## orthorhombic Al5InP6 [C222, No. 21], V_P^{0} center (next to 3 Al and 1 In), 24-atom supercell
hybrid DFT (HSE06) results
remark: doubtful: the moment doesn't fit the electron count, so bands are partly filled on this k-mesh
computed largest gap near EF: 1.222 eV
computed HOMO-LUMO gap: 0.000 eV
total magnetization of the cell: 0.751 μ_B
maximum atom-resolved spin moment: 0.055 μ_B